Computed values

Crystal; Functional; Net moment [μB/atom]
chalcopyrite zinc tin arsenide; HSE06; 0.00